Ag2AuTlTiS4 (P-42m) by PBEsol => volume 24.4 Å³ per atom
La2ZnO2 (I4/mmm) by HSE06 => volume 22.1 Å³ per atom
MoAg2 (R-3m) by EAM (force field) => volume 17.4 Å³ per atom
ZrMn2O6 (zirconium manganese oxide) (P-31m), 10 GPa by PBEsol (remark: not the ground state) => volume 9.8 Å³ per atom
As4Se3 (R-3m), +1.5% uniaxial strain along [1-100] by BEEF-vdW => volume 24.7 Å³ per atom
Cs4Si2AsP3 (Cm) by HSE06 => volume 34.3 Å³ per atom
Cs3AgTe (cesium silver telluride) (P6_3/m), ε_[0001] = -1.5%, uniaxial by PBEsol => volume 46.0 Å³ per atom
Pd5Au2Cu (I4/mmm) by SevenNet-0 (machine-learned potential) => volume 15.7 Å³ per atom